First-principles data

formula & space group & system & theory & remark & result \\
\hline
H6 K2 O6 Sn1 & R-3 & neutral tin vacancy (V_Sn), 60-atom supercell & HSE & - & calculated largest spacing between adjacent energy levels near the Fermi level 4.238 eV; calculated E_gap (HOMO-LUMO) 4.238 eV \\
Ir1 La3 Mg3 Pd2 & P-62m & - & GGA-PBEsol & - & formation energy per atom -0.59 eV per atom \\
Nb3 Re1 Se8 & Cm & - & r2SCAN+D3(BJ) & - & average interlayer spacing 6.435 Å \\
chalcopyrite magnesium silicon arsenide & - & silicon-site gold (Au_Si), with 10% gold & r2SCAN+D3(BJ)-ATM & doubtful: the moment doesn't fit the electron count, so bands are partly filled on this k-mesh & total magnetization of the cell 0.751 Bohr magnetons; largest local magnetic moment (spin contribution) 0.098 Bohr magnetons \\
Al3 As1 B1 P3 (010) surface & Pmm2 & 9.3-Å-thick slab & r²SCAN & - & surface energy per unit area 0.94 J m⁻² \\
Hf3 Se1 Te7 Zr1 & Cm & sheet, 1 monolayer & r2SCAN+D3(BJ) & - & WF 4.82 eV \\
ZrO2 & Pca21 & Sb substituting for Zr, 1 in 16 & r2SCAN+D3(BJ)-ATM & - & total magnetization of the cell 1 Bohr magnetons; largest local magnetic moment (spin contribution) 0.191 Bohr magnetons \\
RbK2P & Fm-3m & - & GGA-PBEsol & - & VRH Poisson's ratio 0.271; longitudinal wave speed c_L in a polycrystal 3.338 km s⁻¹; polycrystalline transverse sound velocity 1.870 km s⁻¹; Debye temperature derived from elastic moduli 196.8 K \\
Mo1 Nb2 Zn1 (110) surface & P4/mmm & 9.2-Å-thick slab & r2SCAN+SOC & - & calculated electronic band gap 0.00 eV \\
Fe4 H4 Ti1 Zr3 & Fmm2 & - & SOGGA11 & - & magnetic moment per atom 0.30 Bohr magnetons per atom \\
Fe1 Pd3 Ti4 (110) surface & P4/mmm & 8.0-Å-thick slab & DFT-LDA & - & DOS within ~0.2 eV of E_F 1.156 states/eV per atom \\
Hf4 Nb1 Se6 Ta1 Te6 & P1 & - & HSE06+D3(BJ) & doubtful: it includes the strain energy of another functional's geometry & formation energy per atom -1.00 eV per atom \\
Ag2 Cu1 Li3 & Amm2 & - & r²SCAN & - & mass density 5.468 g/cm³; mean NN distance 2.700 Å; a 4.455 Å; b lattice parameter 2.821 Å; lattice parameter c 14.50 Å; average bond length from Ag to its 12 closest atoms 2.794 Å \\
Ga3Al5As4Sb4 & R3m & Si substituting for Sb (site 4 of 4), 1 in 12 & r2SCAN+rVV10 & doubtful: it includes the strain energy of another functional's geometry & energy of substitution 1.08 eV \\
In1 Pb1 Pd1 & Ima2 & - & r²SCAN & - & bulk modulus K 80 GPa \\
Al1 Cu1 Ga4 & I4/mcm & neutral copper vacancy (V_Cu), 24-atom supercell & BEEF-vdW & - & DOS within ~0.4 eV of E_F 0.334 states/eV per atom \\